With RPBE//rev-vdW-DF2, we obtain for the reaction SiCl3* → SiCl2* + Cl* on Si-terminated tetragonal WSi2(112) an activation barrier from the adsorbed reactant of 0.62 eV. Calculations on F_i in amorphous InGaZnO4 (fluoride site in the -1 state, cation–F distances 1.96 Å (Zn), 2.11 Å (In), 2.38 Å (Zn), E_F at the CB edge, vs. ½F2) with r2SCAN (remark: a learned potential made the glass; not checked against measurements; one site in one model) yield a formation energy (charge -1) of -3.01 eV. Calculations on the reaction O-H* + BuCCH → O-(BuCCH·H)* (BuCCH = 1-hexyne) on amorphous HfO2 with 6.7 OH per nm² (1.19 nm² cell, gas at 10 Pa) with transition-state theory on optB88-vdW//r2SCAN+rVV10 (remark: r2SCAN+rVV10 missed its lab check on sticking probabilities; a lower path may exist; one patch of a glass that a learned potential made) yield a log10 of the rate constant of the reaction from the adsorbed state in s⁻¹ (250 °C) of -4.8. Calculations on an O atom (bonded to 1 In and 2 Ga; 3.84 Å from the defect) at interstitial H (charge -1; as H on metal; nearest metals In at 1.7 Å, Ga at 2.5 Å, Ga at 2.6 Å, Zn at 3.2 Å and Ga at 3.3 Å) in amorphous In-Ga-Zn-O (In:Ga:Zn = 2:2:1) with r2SCAN (remark: not checked against measurements; a learned potential made the glass; usually not the lowest form at this charge; includes a lasting rearrangement of the glass; without the cell's charged background, about 0.2 eV higher per unit of positive charge; with the core hole its sign may differ) yield an initial-state O 1s binding-energy shift (relative to its element's mean in the defect-free film) of 0.18 eV and an initial-state O 1s binding-energy shift (relative to the same atom without the defect) of -0.12 eV. With LAK, we obtain for an O vacancy in a stack of amorphous Al2O3 between Mo(110) electrodes (7.4 Å from the electrode's outer plane at interface 1, in the amorphous Al2O3, at a site bonded to 3 Al, 8.9×10¹³ per cm²) (remark: one site in one model; includes a wider rearrangement of the stack; a lone defect's would differ; not checked against measurements) a formation energy at the electrode's Fermi level (against O2 molecules) of 6.25 eV, a scavenging energy to move this site's O into the electrode (negative if favourable) (between the electrode's inner atoms) of 5.57 eV and an energy to move this site's O to the nearer interface (negative if favourable) of 1.86 eV. Calculations on an adlayer of CH3 on Rh(111) (1.01 nm² cell) with RPBE//rev-vdW-DF2 (remark: a forced packing, past saturation) yield a mean adsorption energy per adsorbate (negative if bound) (10.9 per nm²) of -0.82 eV and a mean adsorption energy per adsorbate (negative if bound) (11.9 per nm²) of -0.63 eV. Calculations on the gas-phase dissociation Nb(O)Me → NbMe + O with ωB97M-V//ωB97X-D3(BJ) (remark: not checked against measurements) yield a bond dissociation energy at 0 K of 7.48 eV. Calculations on a pair made of a silicon vacancy and an oxygen antisite on the nitrogen site in sinoite (Si2N2O) (charge 0, spin 1/2, about C1 symmetry, nucleus: O with 2 Si at 1.62 to 1.64 Å, 3.56 Å from the atom with the most spin) with r2SCAN on HSE06 geometries yield a quadrupole coupling eQVzz/h of ¹⁷O of -5.51 MHz and a net spin on the atom (in its Voronoi cell) of 0.018 electrons. Calculations on the gas-phase dissociative electron attachment e⁻ + La(OMe) → La⁻ + OCH3 with ωB97M-V//ωB97X-D3(BJ) (remark: not checked against measurements; an atom's spin-orbit lowering may be too small) yield a thermochemical threshold energy at 0 K of 4.70 eV. Calculations on a 2-atom Al cluster on the hydroxylated α-Al2O3(0001) surface (bridging OH density 15.3 nm⁻²) (most stable horizontal arrangement) with r2SCAN+rVV10 yield a shortest Al-Al distance within the cluster of 2.70 Å, a shortest distance to a surface O atom of 2.07 Å, a net Bader charge on the cluster of 0.34 e, a net Hirshfeld spin moment on the cluster of 1.5 μB and an adhesion energy against the free cluster frozen in this shape (positive if bound) of 1.54 eV. Calculations on interstitial H near the interface of nitrided SiO2 on 4H-SiC(11-20) (5.3 Å into the 4H-SiC from interface 2, bonded to 1 C + 1 Si at charge +1, bonded to 4 Si at charge -1) with HSE06 (remark: one site in one model) yield a net spin moment (charge state +1) of 0.00 μB, a length of the H atom's shortest bond, to C (charge state +1) of 1.11 Å and an intrinsic atomic orbital (IAO) charge of the H atom (charge state +1) of 0.26 e. Calculations on neutral loss of AsH3 on electron ionization of gaseous BH3(AsH3) (products: BH3⁺ + AsH3 + 2 e⁻) with r2SCAN-D4//ωB97X-D3(BJ) (remark: not checked against measurements) yield a thermochemical threshold energy at 0 K of 12.47 eV.